Simulation summary

ordered Mn2RuSi0.5Ge0.5 (P-4m2, no. 115) | DFT-PBE (remark: doubtful) | calculated E_gap 0.00 eV
alpha-tungstia (P4/nmm, no. 129), V_W^{×} defect, 32-atom cell, W-rich | RPBE (remark: doubtful: it includes the strain energy of another functional's geometry) | energy of formation 17.99 eV
ordered Ge0.5SiSn0.5C (P3m1, no. 156), (11-20) slab, 5.2 Å film | DFT (LDA) | specific surface energy 1.21 J m-2
CuGaSSe (I2_12_12_1, no. 24), Se_i^{×} defect, 32-atom cell | DFT-PBEsol | greatest distance moved by any host atom 0.963 angstrom
platinum disulphide (PtS2) (P-3m1, no. 164), nanosheet, 2 layers | CHGNet 0.3.0+D3(BJ) (machine-learned potential) | energy of cleavage 0.66 J m-2
V2CN (P4/mmm, no. 123), (110) slab, 8.3 Å film | DFT-PBEsol (remark: doubtful: it includes the strain energy of another functional's geometry) | specific surface energy 1.47 J m-2
KInTe2 (I4/mcm, no. 140), (101) slab, 11.1 Å film | DFT-PBE | IP 4.44 eV
YTaGa6 (I4mm, no. 107), (100) slab, 4.0 Å film | DFT-r2SCAN | calculated E_gap 0.00 eV
NbWS4 (P-6m2, no. 187), Nb_W^{×} defect, 24-atom cell | PBE+D3(BJ) | mean radial shift ⟨Δr⟩ of the defect's first neighbours (negative if inward) 0.030 angstrom | greatest distance moved by any host atom 0.032 angstrom
L11 CoPt, (11-20) slab, 8.0 Å film | DFT-PBEsol | work function φ 4.96 eV
Pb3SSe2 (Immm, no. 71), (001) slab, 12.8 Å film | DFT-r2SCAN | E_vac − E_CBM 3.62 eV
Y2BiO2 (I4/mmm, no. 139), (100) slab, 7.8 Å film | DFT-PBE | mean density of states in a window of roughly ±0.2 eV centred on E_F 0.227 states/eV per atom
AlBN2 (P3m1), (11-20) surface, 5.7 Å film | HSE06@PBE | IP 5.94 eV
NaTlO2 (R-3m), Cd substituting for Tl, 1 in 7 | DFT-PBEsol | substitutional energy 0.65 eV
ordered Hf0.5Zr0.5O2 (Pmmn, no. 59), (010) slab, 7.1 Å film | BLYP | IP 5.53 eV
ordered Mg0.5Zn0.5O (P3m1, no. 156) | DFT-PBEsol | average volume per atom 11.9 Å³ per atom
scandium orthoaluminate (ScAlO3) (R3c, no. 161) | DFT-PBEsol | directionally averaged hole effective mass (harmonic mean) 1.088 m_e | polycrystalline shear modulus in the Voigt-Reuss-Hill approximation 103.3 GPa | Hill Young's modulus E_H 262.3 GPa | C11 383.4 GPa | C12 178.1 GPa | C13 99.48 GPa; vs measured: ScAlO3 (perovskite, Pnma): shear modulus 140 GPa (isotropic aggregate)
HfSi2N4 (Pm, no. 6) | MACE-MPA-0 (machine-learned potential) | ΔE_f -1.15 eV atom⁻¹
MoGeSi (I4mm, no. 107), W_Mo defect, 1 in 9 | DFT-PBE (remark: doubtful: it includes the strain energy of another functional's geometry) | substitutional energy 0.55 eV
GeSi2N4 (P21/m), (010) surface, 7.5 Å film | DFT-PBE | E_vac − E_CBM 4.94 eV
ordered GaTa0.25Nb0.75O4 (I-42m, no. 121) | DFT-PBE (remark: doubtful: it includes the strain energy of another functional's geometry) | ΔE_f -2.26 eV atom⁻¹
Ba2AlAs, slab cut parallel to the (010) plane, about 8 Å thick (on the ordered crystal's own axes), with In for the outermost Al | DFT (LDA) | work function φ 2.10 eV
CrCo3Si4 (R3, no. 146), V_Co^{×} defect, 32-atom cell | DFT-PBEsol | mean density of states in a window of roughly ±0.4 eV centred on E_F 0.750 states/eV per atom | spin polarization near the Fermi level -4.95 % | maximum spin magnetic moment on a single atom 0.702 μ_B
ZrSiC2 (P63mc) | PET-OMAD-S (machine-learned potential) | C44 27.91 GPa
indium gallium zinc oxide (InGaZnO4) (R3m, no. 160), (11-20) slab, 4.9 Å film | DFT (LDA) | IP 6.05 eV
α-tungsten monoboride (I4_1/amd, no. 141), P_B defect, 6.25% P | DFT-PBE | mean density of states in a window of roughly ±0.4 eV centred on E_F 0.348 states/eV per atom
Ti2NbN3 (Immm, no. 71), V_N^{×} defect (site 2 of 2), 30-atom cell, from the pure elements | PET-MAD-S 1.6 (machine-learned potential) | energy of formation 1.89 eV
Nb3CN2 (Immm, no. 71) | PET-MAD-S 1.6 (machine-learned potential) | ΔE_f -1.03 eV atom⁻¹
lithium gallium ditelluride (LiGaTe2) (P-4m2, no. 115), Te_i^{×} defect, 32-atom cell | HSE06@PBE | calculated largest gap near E_F 1.242 eV | calculated energy gap between occupied and unoccupied states 1.242 eV; vs measured: undoped LiGaTe2 (chalcopyrite, I-42d): band gap 2.31 eV
IrCo5 (Cmmm, no. 65) | MACE-MPA-0 (machine-learned potential) | bulk modulus 212 GPa
CoNi3H4 (Pm-3m, no. 221) | DFT-PBEsol | ΔE_f -0.09 eV atom⁻¹
WN (P63mc) | DFT (LDA) | ΔE_f -0.45 eV atom⁻¹; vs measured: WN (δ, WC-type, P-6m2): formation enthalpy -24.5 kJ/mol, or -0.127 eV/atom (298 K)